Calculated properties

| compound | symmetry | method | result |
|---|---|---|---|
| monoclinic K2Ti(O2)F4·H2O | P21/c | r2SCAN | field gradient Vzz (Ti) 1.47 ×10²¹ V/m²; field gradient's asymmetry (Ti) 0.79; quadrupole coupling size (Ti) 8.80 MHz; highest NQR line (Ti) 1.76 MHz |
| hexagonal Y3TiBi5 | P63/mcm | r2SCAN+rVV10 | formation energy -0.76 eV per atom |
| cubic Ag3ZrTe4 | P-43m | r2SCAN+rVV10 | colour CIELAB (L*) 58; colour CIELAB (a*) -4; colour CIELAB (b*) -12; colour CIELAB (C*) 13 |
| triclinic TlMnSn2Cl8 | P-1 | HSE06 | calculated least direct gap 1.53 eV; calculated band gap with spin-orbit coupling 1.40 eV |